{"compound": "NbRuS4", "space_group": "Pc, no. 7", "method": "r2SCAN+rVV10", "formation energy [eV/atom]": -0.92}
{"compound": "Cu4O", "space_group": "C2/c", "method": "r2SCAN", "formation energy [eV/atom]": -0.27}
{"compound": "BaPdSc2O6", "space_group": "P21/c", "method": "r2SCAN", "formation energy [eV/atom]": -2.65}
{"compound": "MnFeO2(OH)", "space_group": "P63mc, no. 186", "method": "r2SCAN+U+rVV10", "formation energy [eV/atom]": -1.61}
{"compound": "MnCoAs", "space_group": "F-43m, no. 216", "method": "r2SCANh", "formation energy [eV/atom]": -0.19}
{"compound": "RbSmGaH7", "space_group": "P-1, no. 2", "method": "r2SCAN", "formation energy [eV/atom]": -0.38}
{"compound": "LiTi2VS4", "space_group": "P-3m1, no. 164", "method": "r2SCAN", "formation energy [eV/atom]": -1.52}
{"compound": "TaVGe2", "space_group": "Cmcm", "method": "r2SCAN", "formation energy [eV/atom]": -0.21}
{"compound": "Mo3PN4", "space_group": "P63mc, no. 186", "system": "no spin", "method": "r2SCAN+rVV10", "formation energy [eV/atom]": -0.32}
{"compound": "SrLa5Ni2N6", "space_group": "P4/mmm, no. 123", "method": "r2SCAN", "formation energy [eV/atom]": -1.24}
{"compound": "NiAl5O6(OH)6", "space_group": "Pmn21, no. 31", "method": "r2SCAN+U", "formation energy [eV/atom]": -2.30}
{"compound": "Y2SnSe4", "space_group": "Pnma, no. 62", "method": "r2SCAN+rVV10", "formation energy [eV/atom]": -1.66}